{"compound": "Ag2HgSnTe2Se2", "space_group": "C2", "system": "carriers: holes", "method": "HSE06 with spin-orbit coupling where it matters, averaged at 300 K, over all directions", "average hole effective mass (HSE06) [mₑ]": 0.43}
{"compound": "Ca3Hg2Se5", "space_group": "I-4m2", "method": "HSE06 with spin-orbit coupling where it matters, averaged at 300 K, over all directions", "average hole effective mass (HSE06) [mₑ]": 1.40}
{"compound": "Hf2ZrN4", "space_group": "Cmcm", "method": "HSE06 with spin-orbit coupling where it matters, averaged at 300 K, over all directions", "average hole effective mass (HSE06) [mₑ]": 0.86}
{"compound": "HgZn2Se2S", "space_group": "Cmc2_1", "method": "HSE06 with spin-orbit coupling where it matters, averaged at 300 K, over all directions", "average hole effective mass (HSE06) [mₑ]": 0.73}
{"compound": "Ag2HgSnSeS3", "space_group": "Cm", "method": "HSE06 with spin-orbit coupling where it matters, averaged at 300 K, over all directions", "average hole effective mass (HSE06) [mₑ]": 0.67}
{"compound": "AgCuAl2Te4", "space_group": "I-4", "method": "HSE06 with spin-orbit coupling where it matters, averaged at 300 K, over all directions", "average hole effective mass (HSE06) [mₑ]": 0.57}
{"compound": "HgZn4S5", "space_group": "R3m", "method": "HSE06 with spin-orbit coupling where it matters, averaged at 300 K, over all directions", "average hole effective mass (HSE06) [mₑ]": 1.63}
{"compound": "IrSbSe4", "space_group": "C2/m", "method": "HSE06 with spin-orbit coupling where it matters, averaged at 300 K, over all directions", "average hole effective mass (HSE06) [mₑ]": 0.49}
{"compound": "antifluorite magnesium germanide", "method": "HSE06 with spin-orbit coupling where it matters, averaged at 300 K, over all directions", "average hole effective mass (HSE06) [mₑ]": 0.42, "experiment": "hole mass = 0.31 m_e (CaF2 type, single value for the two degenerate upper valence bands)"}
{"compound": "copper vanadium selenide", "space_group": "P-43m", "method": "HSE06 with spin-orbit coupling where it matters, averaged at 300 K, over all directions", "average hole effective mass (HSE06) [mₑ]": 0.70}
{"compound": "MgCd2ZnO4", "space_group": "Imma", "method": "HSE06 with spin-orbit coupling where it matters, averaged at 300 K, over all directions", "average hole effective mass (HSE06) [mₑ]": 0.93}
{"compound": "Cu2CdSiSe4", "space_group": "Pmn21", "method": "HSE06 with spin-orbit coupling where it matters, averaged at 300 K, over all directions", "average hole effective mass (HSE06) [mₑ]": 0.74}